First-principles data

At the r2SCAN+rVV10 level, single Cu atom on freestanding monolayer 1H-MoSe$_{2}$ with a V_Mo defect (at the transition state for crossing the sheet) (remark: the spin state depends on the k-mesh) shows a Hirshfeld moment on Cu of 0.36 Bohr magnetons and a net magnetic moment (spin) of 3 Bohr magnetons.
According to rev-vdW-DF2, the reaction HCO(a) → CH(a) + O(a) on Al-terminated γ-TiAl(110) has a TS C···O distance (bond cleavage) of 1.79 angstrom, a magnitude of the TS imaginary frequency with the slab atoms held fixed of 547 cm⁻¹, a q$_{Bader}$(ads) at the TS of -2.42 e and a ZPE difference between transition state and initial state of -0.06 eV.
At the r2SCAN on HSE06 geometries level, the (V$_\text{Si}$ + O$_\text{C}$) complex in 4H-SiC (4H polytype, charge 0, spin 1, on the hexagonal site of C and the quasi-cubic site of Si, about Cs symmetry, nucleus: Si with 4 C at 1.82 to 1.92 Å, 3.67 Å from the atom with the most spin) (remark: the isotropic part lacks core polarization) shows an isotropic hyperfine constant a(²⁹Si) of 10.4 MHz and a ²⁹Si anisotropic hyperfine parameter b (with A∥ = a + 2b) of 0.05 MHz.
At the ωB97X-D3(BJ) level, gaseous GaClI2 (name: chlorodiiodogallium) shows an interatomic distance d(Ga-Cl) of 2.121 angstrom, a distance from central Ga to ligand I of 2.434 angstrom, a θ(Cl–Ga–I) of 119 ° and an iodine–gallium–iodine angle of 122 °.
According to ωB97M-V/SMD//B3LYP-D4 with no outer waters and a literature proton hydration energy, [Cu(C$_{2}$H$_{3}$N$_{3}$)(H$_{2}$O)$_{5}$]²⁺(aq) ⇌ [Cu(C$_{2}$H$_{2}$N$_{3}$)(H$_{2}$O)$_{5}$]⁺(aq) + H⁺(aq) (ligand, in any protonation state: 1,2,4-triazole) (remark: this method missed its lab check; the method's mean absolute error on like measurements is 4.1 log units) has an acid dissociation constant (pKa) at 25 °C of 3.9 and a standard Gibbs free energy change for the reaction at 25 °C of 22.1 kJ/mol.
At the r2SCAN+rVV10 level, one Ni atom on free-standing monolayer h-BN with a six-atom hole (one ring) whose 6 rim atoms each carry one H (at the transition state for passing through) shows an E$_{def}$(sheet) of 1.55 eV.
At the DFT-PBEsol level, a lone rhodium adatom at an A step on Rh(111) whose edge has manganese in every second site (remark: the same calculation in r2SCAN+rVV10 missed its lab check on barriers; the adatom is metastable, as it's lower once it enters or rearranges the surface; the added element's arrangement is assumed) shows a terrace migration energy for hopping, upper terrace of 0.183 eV, an E$_{a}$ for hopping along the step foot of 0.874 eV, an Ehrlich–Schwoebel barrier for hopping (step-descent saddle energy minus terrace saddle energy) of 0.494 eV and an ES barrier for descent by exchange, E$_{saddle}$(step) − E$_{saddle}$(terrace) of -0.230 eV.
According to DFT-r2SCAN, the 18 Zn atoms in non-crystalline In–Ga–Zn oxide with [In]:[Ga]:[Zn] = 2:1:1 (melt-quench model no. 2, without defects) (remark: not checked against measurements; a learned potential made the glass) has a std dev of initial-state ΔBE(Zn 1s) over atomic sites of 0.34 eV, a most negative initial-state Zn 1s XPS chemical shift from the mean binding energy of -0.61 eV and a maximum initial-state Zn 1s CLS (site BE minus the atoms' mean BE) of 0.85 eV.
At the harmonic transition-state theory on RPBE//rev-vdW-DF2 level, the reaction MoOCl4* + Al* → MoOCl3* + AlCl* on Mo(321) (remark: the path may rise further; only an estimate, as no saddle converged; further bonds break past the saddle) shows a log10 of the forward rate coefficient in s⁻¹ per surface site at 200 °C, for unit coverages of the reactants of 9.6, a log10 of the forward rate coefficient in s⁻¹ per surface site at 300 °C, for unit coverages of the reactants of 10.1, a log10 of the forward rate coefficient in s⁻¹ per surface site at 400 °C, for unit coverages of the reactants of 10.5 and a log10 of the reverse rate coefficient in s⁻¹ per surface site at 300 °C, for unit coverages of the reacting species of -1.0.
At the PBEsol + Boltzmann transport with a constant mean free path level, B27-TiB (r2SCAN-relaxed structure, b < c < a) (remark: not checked against measurements) shows a transverse orbital magnetoresistance Δρ/ρ at Bλ = 100 T nm (averaged over three axes) of 0.34 %, a transverse orbital magnetoresistance Δρ/ρ at Bλ = 1000 T nm (averaged over three axes) of 18 %, an ordinary (orbital) longitudinal magnetoresistance averaged over three axes at a field–mean-free-path product of 100 T nm of 0.11 % and an ordinary (orbital) longitudinal magnetoresistance averaged over three axes at a field–mean-free-path product of 1000 T nm of 5.5 %.
According to DFT-HSE06, oxygen vacancy with 2 incorporated hydrogen atoms near the interface of amorphous HfO$_{2}$ on amorphous InGa$_{3}$Zn$_{2}$O$_{8}$ (z = 6.3 Å into amorphous InGa$_{3}$Zn$_{2}$O$_{8}$, with z = 0 at interface 1) (remark: one site in one model; the passivant doesn't stay bonded at the defect; a nearby site is lower; a lower state of another sort isn't counted; not checked against measurements) has an energy gained by binding 2 separate interstitial H atoms from 4.9 Å into a-InGa$_{3}$Zn$_{2}$O$_{8}$ (positive if bound), E$_{F}$ at the bottom of the a-InGa$_{3}$Zn$_{2}$O$_{8}$ conduction band of -1.03 eV.
According to PBEsol ΔSCF on r2SCAN+rVV10 geometries, an N atom (bonded to 2 C and Si; accepting an H bond from O) of intact adsorbed SiMe2(NMe2)2 on amorphous Al$_{2}$O$_{3}$ with 7.2 OH groups/nm² (adsorption density 0.90 nm⁻²) (remark: not checked against measurements; one small patch, and a learned potential made the glass; the surface is metastable, as it has a lower form) has a N 1s core-level binding energy minus that of N bonded to 2 C and one Si in SiMe2(NMe2)2(g) of 0.88 eV.
According to r2SCAN+rVV10, rutile TiO2 with 2 Al for Ti and 1 O vacancy in 16 formula units (lowest arrangement found, (001) film at -1% biaxial strain, space group Fmm2, the ideal rutile cell's axes a ≤ b) (remark: not checked against measurements; the rutile cell can't hold a distortion that may lower it; functionals disagree on whether it's polar; the cell is polar, so this may be a frozen ferroelectric's response; undoped rutile TiO2 comes out much too soft; includes local shifts around the defects) has a formal-charge ionic polarization of 7.6 μC/cm².
According to transition-state theory on ωB97M-V//r2SCAN+rVV10, the reaction [C4H9O3P]H* + HfCl4 → [C4H9O3P]HfCl3* + HCl at a full inhibitor layer of butylphosphonic acid (bound by BuPO3H2 + OH* → PC4H10O3* + H2O; 3.3 per nm²), less one molecule per cell, on amorphous HfO$_{2}$ with 6.7 OH/nm² (cell footprint 1.19 nm², gas pressure set to 10 Pa) (remark: not checked against measurements; one patch of a glass that a learned potential made; the reference layer relaxed to a lower form; with estimated vibrations) has a log10 of the forward rate constant from the adsorbed state (s⁻¹) at 250 °C of 3.7.
At the ωB97X-D3(BJ) level, gaseous In(NMe2)3 (name: tris(dimethylamido)indium) shows a Hirshfeld partial charge on indium of 0.66 e and a Hirshfeld charge per dimethylamido ligand of -0.22 e.
According to CCSD(T)//ωB97X-D3(BJ), the gas-phase dissociative electron attachment e⁻ + SnCl2(CO) → SnCl(CO)⁻ + Cl (remark: not checked against measurements) has a reaction threshold energy from thermochemistry at 0 K of 2.44 eV.
According to r2SCAN+rVV10, wurtzite AlN with Mg on 16.7% of the cation sites and Ti on 16.7% of the cation sites ((0001) film at -3% biaxial strain, one quasi-random Al32Mg8Ti8N48 cell, single domain) (remark: this method missed its lab check) has a piezoelectric charge constant d$_{33}$,f of a clamped film, perpendicular to the film plane of 3.15 pm/V.
According to HSE06-D3(BJ)//r2SCAN+rVV10, the etch step (*N)3SiF + HF(g) → (*N)2SiF2 + *NH (HF breaking the Si-N back bond, with a neighbouring group of the surface as the proton's relay) on a-Si$_{3}$N$_{4}$ surface at coverages of 4.3 nm⁻² for NH$_{2}$ and 4.3 nm⁻² for NH (central Si with r(Si–F) = 1.61 Å and r(Si–N) = 1.74, 1.74, 1.75 Å before reaction, scissile bond 1.74 Å, A$_{cell}$ = 1.16 nm²) (remark: one patch of a glass that a learned potential made; one site of one small amorphous model; the saddle covers only a later part of the step; the surface is metastable, as it has a lower form) has a calculated E$_{g}$ of the thin slab at the TS, surface states included of 4.53 eV.
According to DFT-PBEsol, the band of the antisymmetric deformation of CH3 bonded to Si (4 modes per cell) at the reacting site after the step O-H* + SiMe3Cl → O-SiMe2Cl* + CH4 on amorphous SiO$_{2}$ with 4.1 OH/nm² (slab model with a cell area of 1.5 nm²) (remark: such values missed their lab check in r2SCAN+rVV10; one small patch, and a learned potential made the glass; the product may have lower forms) has a harmonic vibrational frequency (intensity-weighted average) of 1376 cm⁻¹.
According to DFT-HSE06, the point defect B$_\text{i}$ in zinc-blende InSb (F$\bar{4}$3m, No. 216) (each chemical potential set to the energy per atom of the pure element) (remark: an unsure finite-size correction; a lower state may be missing; not checked against measurements) has a formation energy (E$_{F}$ = E$_{g}$/2) of 3.47 eV, a defect charge state q (E$_{F}$ at midgap) of 1 e and a formation energy in the +1 charge state with the Fermi level at the valence band maximum of 3.29 eV.
According to DFT-r2SCAN, the point defect V$_\text{N}$ in wurtzite AlN (P6$_{3}$mc, No. 186) (M$_{tot}$ = 0 μ_B at q = -1, M$_{tot}$ = 1 μ_B at q = -2) (remark: the spin is unsure; a lower electronic state was found; such energies were too low in their lab check) has a vertical optical transition energy for electron ionization at q = -2 of 1.28 eV and a vertical transition energy for radiative hole capture, initial charge state -2 of 3.62 eV.
At the r2SCAN-D4/SMD//B3LYP-D4 level, the aqueous hydrolysis of the Si-O bond of SiF$_{3}$-OSi(NH$_{2}$)$_{3}$ (SiON cluster model) assisted by H$_{3}$PO$_{4}$ (3 additional explicit H₂O, etchant at 1 mol L⁻¹, associative reaction path) (remark: this method missed its lab check) shows a relative Gibbs energy of the pre-reactive complex (25 °C, separated reactants as zero) of -1.6 kJ/mol, a G$_{rel}$ of the 1st intermediate (adduct, T = 25 °C, referenced to separated reactants) of -19.3 kJ/mol, a relative free energy of TS2 at 25 °C (Si-O bond formation, separated reactants taken as zero) of -3.3 kJ/mol, a Gibbs free energy of the second intermediate (adduct) relative to the separated reactants at 25 °C of -33.1 kJ/mol, a G(INT3, adduct) − G(separated reactants) at 25 °C of -34.1 kJ/mol and a ΔG(separated reactants → adduct Int4) at 25 °C of -14.4 kJ/mol.
According to unimolecular rate theory on PBE0-D3(BJ), gaseous cyclo[CH2CH2CH2CHCH] (at 10 Pa with 100 Pa N$_{2}$ as the bath gas) (remark: the same calculation in ωB97M-V missed its lab check on main-group rates; faster routes may be missing) has a lg(k/s⁻¹) at 100 °C, total for one-step unimolecular decomposition of -19.9, a lg(k/s⁻¹) at 200 °C, total for one-step unimolecular decomposition of -13.0, a lg(k/s⁻¹) at 300 °C, total for one-step unimolecular decomposition of -8.5, a lg(k/s⁻¹) at 400 °C, total for one-step unimolecular decomposition of -5.3 and a temperature giving a total first-order rate constant of 0.01 s⁻¹ for one-step unimolecular decomposition of 545 °C.
At the r2SCAN-D4/SMD//B3LYP-D4 level, Ta–O bond cleavage in TaO(OH)$_{2}$-OTaO(OH)$_{2}$ (a cluster model of Ta$_{2}$O$_{5}$) by F⁻ in aqueous solution (1 M etchant, 3 more waters treated explicitly, bond from the metal to the incoming group forms first) (remark: this method missed its lab check; includes the metal's uptake of water; the metal may hold too few waters; forms with a further bridge, which can be much lower, were left out) shows a relative Gibbs energy of the pre-reactive complex (25 °C, separated reactants as zero) of -61.1 kJ/mol, a free energy of the Ta–F bond-forming transition state TS1 relative to the isolated reactants at 25 °C of -45.8 kJ/mol, a G(intermediate) − G(separated reactants) at 25 °C (bond intact, new non-aqua ligand on the metal) of -95.0 kJ/mol, a ΔG(isolated reactants → transition state 2) for cleavage of the Ta–O bond at 25 °C of -36.3 kJ/mol and a product-complex free energy at 25 °C, referenced to the free reactants of -72.2 kJ/mol.